According to PBE, the tantalum iridium boride Ta2IrB6 (P-6m2, No. 187) has a cell volume per atom of 10 Å³ per atom.

According to r²SCAN+rVV10, Pb4SBr6 (Imm2, No. 44) has an enthalpy of formation of -1.0 eV atom⁻¹.

According to r2SCAN, KPtBi (Pnma) (no spin) has a cell volume per atom of 26 Å³ per atom.

According to PBE, CaNi2Sn2 (P21/m) has a magnetic moment of 0.0 μB/atom.

According to HSE06, HgAu2GeTe4 (I222, No. 23) has a calculated minimum direct energy gap of 0.06 eV.

At the r2SCAN level, the lithium iron nitride Li3FeN2 (Cm, No. 8) shows a ΔE vs. competing phases of 19 meV atom⁻¹.

According to r2SCAN, LiBeBO3 (Cc) has a calculated E_gap of 7.4 eV.

At the r²SCAN+rVV10 level, the cesium magnesium mercury fluoride Cs2MgHgF6 (P-3m1, No. 164) shows an enthalpy of formation of -2.9 eV atom⁻¹.

According to HSE06, the thallium platinum oxide TlPt2O3 (R-3m, No. 166) has a calculated minimum direct energy gap of 2.10 eV.

According to PBE, the platinum boride Pt9B (P-31m, No. 162) has an enthalpy of formation of -0.1 eV atom⁻¹.

According to r²SCAN+rVV10, the sodium lithium bismuth sulfide Na5Li4Bi5S12 (P3m1, No. 156) has a cell volume per atom of 22 Å³ per atom.

According to r²SCAN0, the strontium fluoride SrF2 (P-62m, No. 189) has a calculated minimum direct energy gap of 10.37 eV, a density ρ of 4.84 g/cm³ and a ΔE vs. competing phases of 37 meV atom⁻¹. Measurements on SrF2 (Fm-3m) find a density of 4.24 g/cm³ (293 K).

According to HSE06, Lu3InO6 (C2/m) has a calculated minimum direct energy gap of 4.54 eV and a density ρ of 9.54 g/cm³.

At the r2SCAN level, the niobium nickel boride NbNiB (Pnma, No. 62) shows an incompressibility of 271 GPa.

According to r2SCAN, the scandium iron germanide ScFeGe (P-62m, No. 189) has an incompressibility of 111 GPa.

According to r2SCAN, the sodium calcium palladium arsenide NaCa2Pd3As3 (P-6m2, No. 187) has a cell volume per atom of 21 Å³ per atom.

According to PBEsol+DMFT at 600 K with a fixed double counting, Cr2Se2Cl (Pnma, No. 62) (double counting: fixed, kelvin: 600) has a smaller of the magnetic-ion shares of the valence and conduction band edge states in DMFT, taken as 0 when no gap exists or a wide band sets it of 0.0 %.

According to r2SCAN, Pt3Tl2 (P63/mmc) has a density ρ of 16.80 g/cm³, a cohesive energy (E_coh) of 4.40 eV atom⁻¹ and an electronic density of states at the Fermi level N(EF) of 0.10 per eV per atom.

At the r²SCAN+rVV10 level, the potassium nickel bromide K2NiBr6 (P6_3mc, No. 186) shows a cell volume per atom of 28 Å³ per atom.

At the r2SCAN level, Hf2CoP (P21/m) shows an enthalpy of formation of -0.9 eV atom⁻¹.

According to r2SCAN, the yttrium aluminum germanide Y2AlGe2 (Immm, No. 71) has a lowest principal value of ρe-ph at 300 K from the r2SCAN functional of 17.01 μΩ cm, a ratio of the largest to the smallest principal resistivity calculated with r2SCAN of 2.87, a phonon-limited resistivity at 77 K from the Ziman formula (r2SCAN) of 4.11 μΩ cm, a phonon-limited temperature coefficient of resistivity α (r2SCAN, 300 K) of 0.364 % per K, an electron transport lifetime τtr at 300 K (Drude model, r2SCAN) of 8.9 fs and an intraband plasma energy at the r2SCAN level of 4.44 eV.

At the r²SCAN with independent particles and HSE06's gap, where absorption reaches 1 per μm level, Cs2AlH2(BH4) (Cmcm, No. 63) (gap: HSE06, wavelength: 589, thickness: 500) shows a threshold energy hν for an absorption coefficient of 1 per micron of 1.32 eV.

At the r2SCAN level, NaCu6As3 (Cm) shows a density ρ of 6.18 g/cm³, a cohesive energy (E_coh) of 3.42 eV atom⁻¹ and an electronic density of states at the Fermi level N(EF) of 0.297 per eV per atom.

At the a learned potential level, the lithium cobalt tin oxide Li2CoSnO4 (P2/c, No. 13) (pair: Co Li) shows a minimum MLIP antisite pair formation energy (cells relaxed with the MLIP, not with DFT) of 0.33 eV and a MLIP energy of the most stable alternative ordering relative to the crystal (smallest cells, or any cell if clearly below the crystal, relaxed with the MLIP but not DFT) of 6 meV atom⁻¹.

At the r2SCAN level, PbICl (Pnma, No. 62) shows a cell volume per atom of 33 Å³ per atom.

According to r2SCAN, the scandium magnesium iron silicide Sc3MgFe2Si4 (Cm, No. 8) has a cell volume per atom of 16 Å³ per atom.

According to r2SCAN, intermetallic HfHg (I4_1/amd, No. 141) has a density ρ of 14.90 g/cm³, a ΔE vs. competing phases of 146 meV atom⁻¹, a cohesive energy (E_coh) of 3.39 eV atom⁻¹ and an electronic density of states at the Fermi level N(EF) of 1.00 per eV per atom.

At the r2SCAN level, AgBe2(BO3)F2 (R32, No. 155) shows an enthalpy of formation of -2.6 eV atom⁻¹.

According to r²SCAN+U, MnFe2O4 (Cm) has a maximum local magnetic moment of 3.98 Bohr magnetons, a net magnetization of 0.15 T and an energy of the lowest non-ferromagnetic order relative to the ferromagnetic state of -118 meV per magnetic atom. Measurements on MnFe2O4 (spinel, Fd-3m) find an ordered moment of 4.6 μB (powder, for Mn, 4.2 K, mean over tetrahedral A site, about 81% Mn, rest Fe, neutron diffraction) and a saturation magnetisation of 0.515 T (290 K).

At the r2SCAN level, the niobium nitride Nb3N5 (Cmcm, No. 63) shows a density ρ of 5.64 g/cm³, a ΔE vs. competing phases of -12 meV atom⁻¹ and a cohesive energy (E_coh) of 6.48 eV atom⁻¹.

At the a learned potential, on a structure that the potential relaxed and DFT didn't level, the potassium lithium beryllium phosphide K2LiBe3P3 (P2_1/m, No. 11) shows a MLIP-relaxed volume (no DFT relaxation) of 18.55 Å³ per atom, a MLIP formation energy (MLIP-relaxed structure, no DFT relaxation) of -0.528 eV atom⁻¹ and a machine-learned force field energy above the hull of competing phases (MLFF-optimised geometry, not optimised by DFT) of 74 meV atom⁻¹.

According to r²SCAN+U, the potassium manganese vanadium oxide KMnVO4 (I-4, No. 82) has a maximum local magnetic moment of 3.94 Bohr magnetons, a net magnetization of 0.00 T and an energy of the lowest non-ferromagnetic order relative to the ferromagnetic state of -8 meV per magnetic atom.